DFT results

## Pd$_2$NiGe$_4$ (11-20) in R-3m, No. 166, 9.6-Å-thick slab
DFT-PBEsol results
work function: 4.70 eV

## Ag$_3$In (100) in I4/mmm, No. 139, 6.2-Å-thick slab
DFT-PBEsol results
work function: 4.25 eV

## SnHgS$_2$ (11-20) in P-3m1, No. 164, 10.9-Å-thick slab
HSEsol results
remark: doubtful
work function: 4.45 eV

## YAg2Al in Fm-3m, (110) surface, 9.5 Å film
DFT (LDA) results
work function: 3.40 eV

## Sc$_6$PAs$_5$ (010) in C2/m, No. 12, 5.7-Å-thick slab
DFT-PBEsol results
work function: 4.29 eV

## copper chromium disulfide (11-20) in R3m, No. 160, 5.2-Å-thick slab
SCAN results
work function: 5.30 eV

## NiCu$_2$Al (100) in I-4m2, No. 119, 7.2-Å-thick slab
r²SCAN+rVV10 results
work function: 4.65 eV

## Sr2Ag6Sn in P-3m1, (11-20) surface, 11.9 Å film
hybrid DFT (HSE06) results
work function: 3.58 eV